DFT results

With r2SCAN+rVV10, we obtain for C<sub>13</sub>H<sub>12</sub>ClCuN<sub>9</sub>S in Cmc2<sub>1</sub>, No. 36 a net magnetization of 0.03 Bohr magnetons per atom.

Calculations on TiAu<sub>4</sub> in I4/m, No. 87 with DFT (r2SCAN) yield a net magnetization of 0.00 Bohr magnetons per atom.